{"compound": "B2 HfCo", "method": "vdW-DF-cx", "spin moment at the Hf site [μB]": 0.02, "spin moment at the Co site [μB]": 0.33}